DFT results

HSE06 predicts that Li on Be's site in BeGeN2 (I-42d) (remark: further charges may be stable) has a transition level above valence band (0/-1) of 0.54 eV and a transition level below conduction band (0/-1) of 3.92 eV.
r2SCAN gives the dilute limit of Hf doping in alpha-CoSn3 (remark: it replaces Sn; with a chemical potential of 0.0 eV for the replaced atom) a heat of solution from its element of -0.99 eV.